Simulation summary

1. LuTaO3(TeO3) [#33]: r2SCANh net magnetic moment μ 0.00 Bohr magnetons per atom